MgCd3SeTe3 (space group R3m, no. 160) | HSEsol | theoretical band gap 1.5 eV
Mg3Mn3Se4Te2 (space group P3m1) | PBEsol+DMFT (remark: not the ground state) | theoretical band gap 1.6 eV
Zn4CuSi (space group P4/mmm) | HSE06 hybrid DFT | theoretical band gap 0.0 eV
Ga5P4Sb (space group R3m, no. 160), under 4.5 GPa | GW (G₀W₀@r²SCAN) (remark: doubtful) | theoretical band gap 0.7 eV
Al2CO (space group I-42d, no. 122), +2% [100] uniaxial strain | HSE06 hybrid DFT | theoretical band gap 2.8 eV
W2IrCo (space group I4/mmm, no. 139) | DFT-LDA | theoretical band gap 0.0 eV
CaHfGeO5 (space group C2/c, no. 15), +3% biaxial strain in (001), no Poisson relaxation | mBJ | theoretical band gap 5.6 eV
GaTiO (space group P4/nmm, no. 129) | PBEsol+DMFT | theoretical band gap 0.0 eV
Ca2ScAg3 (space group P4/mmm, no. 123) | r²SCAN+D3(BJ)+SOC | theoretical band gap 0.0 eV
RbICl2 (space group P63/mmc, no. 194) | HSE06 hybrid DFT | theoretical band gap 3.4 eV
Al7NAs6 (space group R3, no. 146) | GW (G₀W₀@r²SCAN) | theoretical band gap 2.1 eV
FrSr2F5 (space group I4/mmm, no. 139) | HSE06 hybrid DFT | theoretical band gap 7.6 eV